When rhombohedral potassium iodate is calculated with HSEsol, the high-frequency dielectric constant ε∞ is 3.32.
In the lab, NbO2 (I41/a) shows a bulk modulus of 235.8 GPa (tetragonal, 298 K, adiabatic, Hill average from single-crystal constants, ultrasonic pulse). We ran B3LYP on α-niobium dioxide and found that its incompressibility is 226 GPa.